DFT results

Si2N2O, recoiling N atom, sinoite structure, axes c < b < a, bonded to 3 Si, 200-atom cell at 0 K, kicked about 3° off [001], 63° from pointing at a bonded neighbour, on a line that passes 0.2 Å from the N atom 4.8 Å ahead by r²SCAN molecular dynamics => maximum PKA displacement at a recoil energy of 11.9 eV 1.43 angstrom, maximum PKA displacement at a recoil energy of 14.3 eV 1.59 angstrom, maximum PKA displacement at a recoil energy of 17.2 eV 1.77 angstrom, maximum PKA displacement at a recoil energy of 20.6 eV 1.91 angstrom, maximum PKA displacement at a recoil energy of 24.8 eV 2.01 angstrom, maximum PKA displacement at a recoil energy of 29.7 eV 2.09 angstrom
Sb2Te3, recoiling Sb atom, tetradymite-type (R-3m), 6-fold Te coordination of the PKA, 140 atoms, 0 K, r2SCAN+rVV10 lattice constants, PKA launched ~3° from the bond vector to one neighbour, 3° from the nearest PKA→neighbour bond vector, polar angle 54° from c, passing 0.1 Å from the Te atom 3.0 Å along its path by r²SCAN molecular dynamics => maximum PKA displacement at a recoil energy of 6.91 eV 1.06 angstrom, maximum PKA displacement at a recoil energy of 8.29 eV 1.12 angstrom, maximum PKA displacement at a recoil energy of 9.95 eV 1.17 angstrom, maximum PKA displacement at a recoil energy of 11.9 eV 1.23 angstrom, maximum PKA displacement at a recoil energy of 13.1 eV 1.26 angstrom, maximum PKA displacement at a recoil energy of 14.3 eV 1.29 angstrom
cubic gallium antimonide GaSb [#216], recoiling Ga atom, coordination 4 Sb, 144-atom box, 0 K, recoil angle ≈3° to [111] and 3° to a PKA-to-neighbor bond vector, impact parameter b = 0.1 Å for Sb 2.6 Å ahead by r²SCAN molecular dynamics (remark: the pseudopotentials are a few % off in the closest collision) => maximum PKA displacement at a recoil energy of 13.1 eV 2.38 angstrom, maximum PKA displacement at a recoil energy of 14.3 eV 5.52 angstrom